Calculated properties

Calculations on a pair of neutral F and Mo atoms in vacuum (state: lowest found, energy reference: free atoms) with scalar-relativistic Hartree-Fock (remark: not checked against measurements) yield an interatomic potential energy U(r) at r = 0.5 Å of 772.2 eV, an interatomic potential energy U(r) at r = 0.6 Å of 429.2 eV, an interatomic potential energy U(r) at r = 0.7 Å of 237.5 eV, an interatomic potential energy U(r) at r = 0.8 Å of 135.3 eV, an interatomic potential energy U(r) at r = 0.9 Å of 80.13 eV and an interatomic potential energy U(r) at r = 1 Å of 49.11 eV.

Calculations on a pair of neutral B and Te atoms in vacuum (state: lowest found, energy reference: free atoms) with scalar-relativistic LDA (remark: not checked against measurements) yield an interatomic potential energy U(r) at r = 1.6 Å of -2.523 eV and an interatomic potential energy U(r) at r = 1.8 Å of -4.775 eV.

With scalar-relativistic PBE0, we obtain for a pair of neutral Y and Ba atoms in vacuum (state: lowest found, energy reference: free atoms) (remark: not checked against measurements) an interatomic potential energy U(r) at r = 0.8 Å of 631.0 eV, an interatomic potential energy U(r) at r = 0.9 Å of 408.1 eV, an interatomic potential energy U(r) at r = 1 Å of 274.6 eV, an interatomic potential energy U(r) at r = 1.1 Å of 188.6 eV, an interatomic potential energy U(r) at r = 1.2 Å of 130.8 eV and an interatomic potential energy U(r) at r = 1.3 Å of 91.14 eV.

With scalar-relativistic PBE0, we obtain for a pair of neutral Ar and Te atoms in vacuum (state: lowest found, energy reference: free atoms) (remark: not checked against measurements) an interatomic potential energy U(r) at r = 1.2 Å of 80.06 eV, an interatomic potential energy U(r) at r = 1.3 Å of 54.52 eV, an interatomic potential energy U(r) at r = 1.4 Å of 36.88 eV, an interatomic potential energy U(r) at r = 1.5 Å of 24.86 eV, an interatomic potential energy U(r) at r = 1.6 Å of 16.76 eV and an interatomic potential energy U(r) at r = 1.8 Å of 7.722 eV.

Calculations on a pair of neutral Li and Ar atoms in vacuum (state: lowest found, energy reference: free atoms) with scalar-relativistic ωB97M-V (remark: not checked against measurements) yield an interatomic potential energy U(r) at r = 0.6 Å of 111.0 eV, an interatomic potential energy U(r) at r = 0.7 Å of 74.14 eV, an interatomic potential energy U(r) at r = 0.8 Å of 52.25 eV, an interatomic potential energy U(r) at r = 0.9 Å of 37.09 eV, an interatomic potential energy U(r) at r = 1 Å of 25.90 eV and an interatomic potential energy U(r) at r = 1.1 Å of 17.76 eV.

With scalar-relativistic LDA, we obtain for a pair of neutral Li and S atoms in vacuum (state: lowest found, energy reference: free atoms) (remark: not checked against measurements) an interatomic potential energy U(r) at r = 1.2 Å of 6.117 eV, an interatomic potential energy U(r) at r = 1.3 Å of 3.042 eV, an interatomic potential energy U(r) at r = 1.4 Å of 0.854 eV, an interatomic potential energy U(r) at r = 1.5 Å of -0.659 eV and an interatomic potential energy U(r) at r = 1.6 Å of -1.672 eV.

Calculations on an isolated pair of neutral O and Ba atoms (lowest electronic state found, relative to the separate atoms) with scalar-relativistic r2SCAN (remark: not checked against measurements) yield an interatomic potential energy U(r) at r = 0.2 Å of 8062.4 eV, an interatomic potential energy U(r) at r = 0.25 Å of 4960.7 eV, an interatomic potential energy U(r) at r = 0.3 Å of 3277.2 eV, an interatomic potential energy U(r) at r = 0.35 Å of 2283.2 eV, an interatomic potential energy U(r) at r = 0.4 Å of 1632.5 eV and an interatomic potential energy U(r) at r = 0.45 Å of 1181.1 eV.

Calculations on a pair of neutral Ni and Tc atoms in vacuum (state: lowest found, energy reference: free atoms) with scalar-relativistic CCSD(T) (remark: not checked against measurements; less sure, as one determinant describes the pair poorly) yield an interatomic potential energy U(r) at r = 1.4 Å of 13.78 eV, an interatomic potential energy U(r) at r = 1.6 Å of 3.958 eV, an interatomic potential energy U(r) at r = 1.8 Å of -0.242 eV and an interatomic potential energy U(r) at r = 2 Å of -1.691 eV.

Calculations on a pair of neutral Si and Rh atoms in vacuum (state: lowest found, energy reference: free atoms) with scalar-relativistic ωB97M-V (remark: not checked against measurements) yield an interatomic potential energy U(r) at r = 1.1 Å of 57.64 eV, an interatomic potential energy U(r) at r = 1.2 Å of 33.78 eV, an interatomic potential energy U(r) at r = 1.3 Å of 19.00 eV, an interatomic potential energy U(r) at r = 1.4 Å of 9.765 eV, an interatomic potential energy U(r) at r = 1.5 Å of 3.953 eV and an interatomic potential energy U(r) at r = 1.6 Å of 0.325 eV.

With scalar-relativistic ωB97M-V, we obtain for a pair of neutral Mg and Cr atoms in vacuum (state: lowest found, energy reference: free atoms) (remark: not checked against measurements) an interatomic potential energy U(r) at r = 0.15 Å of 9997.7 eV, an interatomic potential energy U(r) at r = 0.2 Å of 5702.6 eV, an interatomic potential energy U(r) at r = 0.25 Å of 3590.6 eV, an interatomic potential energy U(r) at r = 0.3 Å of 2444.5 eV, an interatomic potential energy U(r) at r = 0.35 Å of 1685.9 eV and an interatomic potential energy U(r) at r = 0.4 Å of 1168.9 eV.

With scalar-relativistic LDA, we obtain for a pair of neutral P and S atoms in vacuum (state: lowest found, energy reference: free atoms) (remark: not checked against measurements) an interatomic potential energy U(r) at r = 0.125 Å of 11978.1 eV, an interatomic potential energy U(r) at r = 0.15 Å of 8748.6 eV, an interatomic potential energy U(r) at r = 0.2 Å of 5058.8 eV, an interatomic potential energy U(r) at r = 0.25 Å of 3176.4 eV, an interatomic potential energy U(r) at r = 0.3 Å of 2145.5 eV and an interatomic potential energy U(r) at r = 0.35 Å of 1548.5 eV.

With scalar-relativistic PBE0, we obtain for a pair of neutral Zn and Cd atoms in vacuum (state: lowest found, energy reference: free atoms) (remark: not checked against measurements) an interatomic potential energy U(r) at r = 1.4 Å of 28.86 eV, an interatomic potential energy U(r) at r = 1.5 Å of 19.14 eV, an interatomic potential energy U(r) at r = 1.6 Å of 12.80 eV, an interatomic potential energy U(r) at r = 1.8 Å of 5.865 eV, an interatomic potential energy U(r) at r = 2 Å of 2.740 eV and an interatomic potential energy U(r) at r = 2.2 Å of 1.278 eV.

Calculations on a pair of neutral B and Tl atoms in vacuum (state: lowest found, energy reference: free atoms) with scalar-relativistic MP2 (remark: not checked against measurements; lacks spin-orbit coupling, which matters here) yield an interatomic potential energy U(r) at r = 0.8 Å of 137.8 eV, an interatomic potential energy U(r) at r = 0.9 Å of 85.05 eV, an interatomic potential energy U(r) at r = 1 Å of 53.74 eV, an interatomic potential energy U(r) at r = 1.1 Å of 34.40 eV, an interatomic potential energy U(r) at r = 1.2 Å of 22.02 eV and an interatomic potential energy U(r) at r = 1.3 Å of 13.94 eV.

With scalar-relativistic MP2, we obtain for a pair of neutral Hf and Au atoms in vacuum (state: lowest found, energy reference: free atoms) (remark: not checked against measurements) an interatomic potential energy U(r) at r = 0.45 Å of 7525.8 eV, an interatomic potential energy U(r) at r = 0.9 Å of 490.2 eV and an interatomic potential energy U(r) at r = 1 Å of 295.6 eV.

With scalar-relativistic PBE0, we obtain for a pair of neutral N and Br atoms in vacuum (state: lowest found, energy reference: free atoms) (remark: not checked against measurements) an interatomic potential energy U(r) at r = 0.125 Å of 11489.0 eV, an interatomic potential energy U(r) at r = 0.15 Å of 8269.1 eV, an interatomic potential energy U(r) at r = 0.2 Å of 4749.6 eV, an interatomic potential energy U(r) at r = 0.25 Å of 3045.1 eV, an interatomic potential energy U(r) at r = 0.3 Å of 2064.8 eV and an interatomic potential energy U(r) at r = 0.35 Å of 1412.4 eV.

Calculations on a pair of neutral Ar and Cr atoms in vacuum (state: lowest found, energy reference: free atoms) with scalar-relativistic r2SCAN (remark: not checked against measurements) yield an interatomic potential energy U(r) at r = 1.1 Å of 51.63 eV, an interatomic potential energy U(r) at r = 1.2 Å of 35.14 eV, an interatomic potential energy U(r) at r = 1.3 Å of 24.10 eV, an interatomic potential energy U(r) at r = 1.4 Å of 16.54 eV, an interatomic potential energy U(r) at r = 1.5 Å of 11.37 eV and an interatomic potential energy U(r) at r = 1.6 Å of 7.871 eV.

Calculations on a pair of neutral As and In atoms in vacuum (state: lowest found, energy reference: free atoms) with scalar-relativistic PBE0 (remark: not checked against measurements) yield an interatomic potential energy U(r) at r = 0.3 Å of 9802.0 eV, an interatomic potential energy U(r) at r = 0.35 Å of 6599.9 eV, an interatomic potential energy U(r) at r = 0.4 Å of 4664.9 eV, an interatomic potential energy U(r) at r = 0.45 Å of 3305.0 eV, an interatomic potential energy U(r) at r = 0.5 Å of 2358.1 eV and an interatomic potential energy U(r) at r = 0.6 Å of 1301.7 eV.

Calculations on an isolated pair of neutral Xe and Pb atoms (lowest electronic state found, relative to the separate atoms) with scalar-relativistic MP2 (remark: not checked against measurements; lacks spin-orbit coupling, which matters here) yield an interatomic potential energy U(r) at r = 1.2 Å of 171.8 eV, an interatomic potential energy U(r) at r = 1.3 Å of 116.6 eV, an interatomic potential energy U(r) at r = 1.4 Å of 80.61 eV, an interatomic potential energy U(r) at r = 1.5 Å of 56.46 eV, an interatomic potential energy U(r) at r = 1.6 Å of 39.89 eV and an interatomic potential energy U(r) at r = 1.8 Å of 20.16 eV.

With scalar-relativistic CCSD(T), we obtain for a pair of neutral Be and K atoms in vacuum (state: lowest found, energy reference: free atoms) (remark: not checked against measurements) an interatomic potential energy U(r) at r = 0.7 Å of 103.4 eV, an interatomic potential energy U(r) at r = 0.8 Å of 69.64 eV, an interatomic potential energy U(r) at r = 0.9 Å of 46.51 eV, an interatomic potential energy U(r) at r = 1 Å of 31.21 eV, an interatomic potential energy U(r) at r = 1.1 Å of 21.35 eV and an interatomic potential energy U(r) at r = 1.2 Å of 15.06 eV.

Calculations on an isolated pair of neutral Sr and Sb atoms (lowest electronic state found, relative to the separate atoms) with scalar-relativistic PBE0 (remark: not checked against measurements) yield an interatomic potential energy U(r) at r = 1.3 Å of 77.69 eV, an interatomic potential energy U(r) at r = 1.4 Å of 53.73 eV, an interatomic potential energy U(r) at r = 1.5 Å of 37.18 eV, an interatomic potential energy U(r) at r = 1.6 Å of 25.76 eV, an interatomic potential energy U(r) at r = 1.8 Å of 12.38 eV and an interatomic potential energy U(r) at r = 2 Å of 5.648 eV.

Calculations on a pair of neutral Fe and Co atoms in vacuum (state: lowest found, energy reference: free atoms) with scalar-relativistic Hartree-Fock (remark: not checked against measurements) yield an interatomic potential energy U(r) at r = 0.6 Å of 577.3 eV, an interatomic potential energy U(r) at r = 0.7 Å of 317.3 eV, an interatomic potential energy U(r) at r = 0.8 Å of 185.6 eV, an interatomic potential energy U(r) at r = 0.9 Å of 112.1 eV, an interatomic potential energy U(r) at r = 1 Å of 69.59 eV and an interatomic potential energy U(r) at r = 1.1 Å of 45.59 eV.

Calculations on a pair of neutral Al and Sc atoms in vacuum (state: lowest found, energy reference: free atoms) with scalar-relativistic r2SCAN (remark: not checked against measurements) yield an interatomic potential energy U(r) at r = 0.45 Å of 858.6 eV, an interatomic potential energy U(r) at r = 0.5 Å of 633.6 eV, an interatomic potential energy U(r) at r = 0.6 Å of 372.6 eV, an interatomic potential energy U(r) at r = 0.7 Å of 239.7 eV, an interatomic potential energy U(r) at r = 0.8 Å of 164.5 eV and an interatomic potential energy U(r) at r = 0.9 Å of 112.1 eV.

With scalar-relativistic CCSD(T), we obtain for a pair of neutral He and Hf atoms in vacuum (state: lowest found, energy reference: free atoms) (remark: not checked against measurements; lacks spin-orbit coupling, which matters here) an interatomic potential energy U(r) at r = 3.25 Å of 0.058 eV.

With scalar-relativistic PBE0, we obtain for an isolated pair of neutral Kr and Re atoms (lowest electronic state found, relative to the separate atoms) (remark: not checked against measurements; lacks spin-orbit coupling, which matters here) an interatomic potential energy U(r) at r = 1.8 Å of 9.062 eV, an interatomic potential energy U(r) at r = 2 Å of 4.539 eV, an interatomic potential energy U(r) at r = 2.2 Å of 2.355 eV, an interatomic potential energy U(r) at r = 2.4 Å of 1.323 eV, an interatomic potential energy U(r) at r = 2.6 Å of 0.787 eV and an interatomic potential energy U(r) at r = 2.8 Å of 0.479 eV.